Calculated properties

## Cd2CrAl3O8 (space group R-3m), +1.12% shear strain between [11-20] and [0001]
DFT (r2SCAN) results
maximum spin magnetic moment on a single atom: 2.902 μ_B
strain-induced change in total energy: 0.250 meV per atom
tangential stress: 0.676 GPa

## rhombohedral Cu3 Mn3 Se8 (space group R-3m), spins parallel
DFT (LDA) results
maximum spin magnetic moment on a single atom: 2.225 μ_B